Formula	Space group	Theory	Result
Zr3ReIn	I4mm	r2SCAN meta-GGA	mass per unit volume 9.19 g/cm3; D(EF) 0.633 per eV per atom
LiMgBN2	I-4m2	vdW-DF3-opt2	formation energy per atom -1.05 eV/atom
LuGa3	Pm-3m	r²SCAN, for the best-conducting or the mean polarisation	lowest plasmon resonance energy (max-conductivity or avg. polarization) 14.63 eV
RaAg2	I41/amd	r2SCAN meta-GGA	mass per unit volume 7.67 g/cm3; E_compound − E_competing phases 10 meV/atom; crystal binding energy relative to isolated atoms 2.62 eV/atom; D(EF) 0.44 per eV per atom